DFT results

formula & space group & case & functional & remark & result \\
\hline
Ag2CuAl5 & Cmmm & - & PET-MAD-S 1.6 (machine-learned potential) & without LO-TO splitting & top zone-centre optical mode 370 cm⁻¹ \\
La4PtNi2Pd & Pmm2 & - & OFR2 & - & calculated band gap 0.00 eV \\
chromium diarsenide & P$\bar{6}$m2 & - & DFT (PBEsol) & - & calculated band gap 0.00 eV \\
Ti2Pd2GaSb & Ama2 & at 2.5 GPa & DFT (r2SCAN) & - & a-axis lattice constant 8.517 angstrom; b-axis length 8.543 angstrom; c-axis lattice parameter 12.04 angstrom; calculated density 7.583 g/cm^3; average distance from each atom to its closest neighbor 2.557 angstrom; shortest bond length from Ti to its first coordination sphere 2.462 angstrom \\